Task: estimate the r2SCAN+rVV10 result for Li/Ta co-substituted GaN in the layered hexagonal phase, kept flat, with cation-site fractions of 4.17% and 4.17%, respectively (stress-free, one quasi-random Ga44Li2Ta2N48 cell).
Answer: effective coordination number of N 3.6 and mean bond length of N 1.946 Å

Q: What does r2SCAN+rVV10 give for layered hexagonal (held flat) GaN with Zn on 16.7% of the cation sites and Ti on 16.7% of the cation sites (clamped to the wurtzite phase's (0001) plane at -2% biaxial strain, one quasi-random Ga32Zn8Ti8N48 cell)?
A: The effective coordination number of N is 3.2 and the mean bond length of N is 1.847 Å.